DFT results

Sr$_{4}$Ni$_{4}$SbAs$_{3}$N$_{2}$ in #1 by r2SCAN+rVV10 (remark: doubtful: it includes the strain energy of another functional's geometry) => energy of mixing from Sr2Ni2As2N and Sr2Ni2Sb2N in the C2/m structure 11.93 meV/atom